Computed values

cubic CaO$_3$Ti (space group No. 221), (2 1 0)-oriented surface, half a layer of CaO termination above TiO$_2$, from the bulk band edges; HSE06; electron affinity: 3.43 eV
MoO$_8$Sc$_2$Zr (space group No. 65), (1 1 2)-oriented surface, O termination above 3 O, from the bulk band edges; HSE06; electron affinity: 5.04 eV
insoluble anhydrite (CaO$_4$S), (0 0 1)-oriented surface, O termination above CaSO$_2$, from the bulk band edges; r2SCAN; electron affinity: 0.82 eV
KNaGdNbO5 (space group P4/nmm), (100) surface, ending in 2 O over KNaGdNbO, from the bulk band edges; HSE06; electron affinity: -0.03 eV
BaF$_4$MoO (space group No. 57), (0 0 1)-oriented surface, O termination above F, from the bulk band edges; r²SCAN+U; electron affinity: 4.89 eV
Cu2InGaS4 (space group I-4), (110) surface, ending in CuInS2 over S, from the bulk band edges; HSE06; electron affinity: 4.21 eV
ordered GaSb$_{0.25}$As$_{0.75}$ (space group No. 215), (1 1 0)-oriented surface, Ga$_2$SbAs termination above Ga$_2$As$_2$, from the bulk band edges; r²SCAN+rVV10; electron affinity: 4.50 eV
CuZn2GaTe4 (space group I-42m), (101) surface, ending in half a plane of Cu over Te, from the bulk band edges; r²SCAN+rVV10; electron affinity: 3.78 eV
black dioptase (CuO$_3$Si) (space group No. 148), (11-20)-oriented surface, 2 O termination above Si, from the bulk band edges; r2SCAN; electron affinity: 6.40 eV
Cu$_6$NbS$_8$Ta (space group No. 115), (1 1 0)-oriented surface, half a layer of Cu termination above 4 S, from the bulk band edges; r2SCAN; electron affinity: 2.88 eV
titanite (CaO$_5$SiTi) (space group No. 15), (1 0 0)-oriented surface, O termination above O and CaTiSiO, from the bulk band edges; r2SCAN; electron affinity: 3.90 eV
AlBaHSi (space group No. 156), (10-10)-oriented surface, AlH termination above Si, from the bulk band edges; r2SCAN; electron affinity: 4.73 eV
Ba2ZnSe3 (space group Pnma), (101) surface, ending in Ba over 2 Se and Se, from the bulk band edges; HSE06; electron affinity: 1.26 eV
GeInTe$_3$ (space group No. 148), (0001)-oriented surface, 3 Te termination above Ge, from the bulk band edges; HSE06; electron affinity: 4.49 eV
hexagonal BN, (0001)-oriented surface, BN termination above BN, from the bulk band edges; HSE06; electron affinity: 1.74 eV [lab value: BN (cubic, F-43m): electron affinity = -0.3 eV]
GeHf$_3$O$_8$ (space group No. 121), (1 1 2)-oriented surface, 2 O termination above O, from the bulk band edges; HSE06; electron affinity: 2.21 eV
As$_3$Be$_2$PSi$_2$ (space group No. 5), (1 1 0)-oriented surface, half a layer of As termination above Be, from the bulk band edges; HSE06; electron affinity: 3.60 eV
O$_{16}$Sr$_2$Zr$_7$ (space group No. 148), (0001)-oriented surface, 3 O termination above 3 Zr, from the bulk band edges; HSE06; electron affinity: 1.82 eV
NbS2F2 (space group P-1), (2-12) surface, ending in 2 F (out of SF2) over S (out of Nb2S2), SF2, Nb2S (out of Nb2S2), S (out of SF2) and SF2, from the bulk band edges; HSE06; electron affinity: 3.90 eV
Mn$_2$O$_5$Sr$_2$ (space group No. 55), (0 1 0)-oriented surface, O termination above Sr, from the bulk band edges; r²SCAN+U; electron affinity: 3.35 eV
Ca$_2$InO$_6$Rh (space group No. 14), (0 0 1)-oriented surface, O termination above O, InRh, O, O and O, from the bulk band edges; HSE06; electron affinity: 5.24 eV
monoclinic Y2O3 (space group C2/m), (100) surface, ending in half a plane of O over YO, from the bulk band edges; HSE06; electron affinity: 1.60 eV [lab value: Y2O3 (Ia-3): electron affinity = 1.84 eV]
GaS$_6$Y$_3$ (space group No. 36), (1 1 1)-oriented surface, GaS termination above S, from the bulk band edges; r2SCAN; electron affinity: 3.45 eV
CaSr$_5$Te$_6$ (space group No. 12), (1 0 -1)-oriented surface, CaSr5Te6 termination above CaSr5Te6, from the bulk band edges; HSE06; electron affinity: 2.45 eV
BaF$_7$Ta (space group No. 205), (1 0 0)-oriented surface, F termination above F, F (out of TaF), F, Ta (out of TaF) and F, from the bulk band edges; HSE06; electron affinity: 4.08 eV
AlMgNO (space group No. 29), (1 1 0)-oriented surface, AlN termination above AlN, from the bulk band edges; r2SCAN; electron affinity: 2.35 eV
Mo$_2$O$_8$ScTl (space group No. 164), (10-10)-oriented surface, O (out of MoO$_2$) termination above MoO (out of MoO$_2$) and 2 O, from the bulk band edges; HSE06; electron affinity: 5.04 eV
O$_4$SSn (space group No. 62), (0 0 1)-oriented surface, O termination above O and S, from the bulk band edges; r²SCAN+rVV10; electron affinity: 3.25 eV
Mn5O8 (space group C2/m), (100) surface, ending in Mn over 4 O, from the bulk band edges; r²SCAN+U; electron affinity: 3.24 eV
ordered Ge$_{0.4375}$Si$_{0.5625}$ (space group No. 6), (1 0 0)-oriented surface, Ge$_3$Si termination above GeSi$_3$, from the bulk band edges; r2SCAN; electron affinity: 4.22 eV
In4AsP3 (space group Amm2), (001) surface, ending in half a plane of In over 2 P, from the bulk band edges; HSE06; electron affinity: 3.92 eV
CdAlSbTe (space group R3m), (11-20) surface, ending in CdAlSbTe over CdAlSbTe, from the bulk band edges; r²SCAN+rVV10; electron affinity: 3.69 eV